With DFT-r2SCAN, we obtain for neutral In on the Ga site (site 1 of 4) in monoclinic As4 Ga4 In1 N1 (space group Cm) (30-atom supercell, referenced to the pure elements) a defect formation energy of 0.5 eV.
Calculations on neutral Sb on the Au site (4-fold site) in monoclinic Au3 Sb2 (space group P21/c) (supercell size: 30 atoms, chemical potential limit: Sb-rich) with DFT-r2SCAN (remark: doubtful: it includes the strain energy of another functional's geometry) yield a defect formation energy of 0.9 eV.